Calculated properties

[r2SCAN+rVV10] Na4CuAuSb2 [Pnnm, #58]: mean electron mass = 0.35 m_e
[DFT-r2SCAN] CdGa2SiN4 [I-42m, #121]: mean electron mass = 0.24 m_e
[DFT-r2SCAN] LiHg2S2I [Cmc21, #36]: mean electron mass = 0.25 m_e
[DFT-r2SCAN] ThZrN2S [P3m1, #156]: mean electron mass = 0.53 m_e
[r2SCAN+rVV10] Rb2PbO2 [P-1, #2]: mean electron mass = 0.81 m_e
[DFT-r2SCAN] GaAl4Sb5O20 [Cmmm]: mean electron mass = 0.31 m_e
[DFT-r2SCAN] B2SeS [R-3m]: mean electron mass = 0.46 m_e
[DFT-r2SCAN] PTeI [P3m1, #156]: mean electron mass = 0.35 m_e
[r2SCAN+rVV10] spinel CdSc2Se4: mean electron mass = 0.26 m_e
[DFT-r2SCAN] SeS2 [P-3m1]: mean electron mass = 0.17 m_e
[r2SCAN+rVV10] Li3BiS3 [P21/m]: mean electron mass = 0.34 m_e
[DFT-r2SCAN] ideal β-cristobalite silicon(IV) oxide: mean electron mass = 0.61 m_e; vs measured: SiO2 (amorphous): electron mass = 0.5 m_e (film, tunnelling effective mass, thermally grown thin oxide, Fowler-Nordheim tunnelling)
[DFT-r2SCAN] germanous chloride [P41212, #92]: mean electron mass = 0.67 m_e
[r2SCAN+rVV10] beta-gallium sesquiselenide: mean electron mass = 0.19 m_e
[r2SCAN+rVV10] MgZn(OH)4 [P-3m1, #164]: mean electron mass = 0.42 m_e
[DFT-r2SCAN] K2RuSnH6 [Fm-3m, #225]: mean electron mass = 0.30 m_e
[DFT-r2SCAN] Be2Ga2O5 [C2221, #20]: mean electron mass = 0.39 m_e
[r2SCAN+rVV10] Na2Li(SH)3 [Cm, #8]: mean electron mass = 0.50 m_e
[DFT-r2SCAN] Li3CdZn2Sb3 [Imm2, #44]: mean electron mass = 0.10 m_e
[r2SCAN+rVV10] Hg3Br2 [C2/m, #12]: mean electron mass = 0.47 m_e
[DFT-r2SCAN] wurtzite-stannite Cu2MgSiSe4: mean electron mass = 0.19 m_e
[DFT-r2SCAN] Tl2Ba2Si2O7 [R-3m]: mean electron mass = 1.20 m_e
[DFT-r2SCAN] moly disulfide [P63/mmc, #194]: mean electron mass = 0.56 m_e; vs measured: MoS2 (P63/mmc): electron mass = 0.85 m_e (approximate, electron-doped surface layer, density of order 1e13 cm-2, ARPES)
[DFT-r2SCAN] RuPSe [P21/c, #14]: mean electron mass = 1.29 m_e